Computed values

an O vacancy with added S near the interface of nitrided SiO2 on the polar faces of 4H-SiC (0.9 Å deep in nitrided amorphous SiO₂, counted from interface 1 (Si face (0001) of 4H-SiC)) was studied in r2SCAN (remark: one site in one model; shallow levels aren't counted), where its stable charge state across the 4H-SiC band gap equals 0.00 e.